Calculated properties

Compound	Symmetry	Case	Functional	Remark	Result
SrBaRu2O6	P4/mmm	-	LDA	doubtful	density of states within about 0.2 eV of the Fermi level 0.787 states/eV per atom; largest spin moment on one atom 0.674 μB
TaP	P6̄m2	-1.5% isotropic strain within the (112̄0) plane	PBEsol	-	density of states within about 0.2 eV of the Fermi level 0.152 states/eV per atom; mean Fermi velocity 4.352 10⁵ m/s; energy relative to the unstrained cell 9.617 meV/atom; mean in-plane stress, positive in tension -6.340 GPa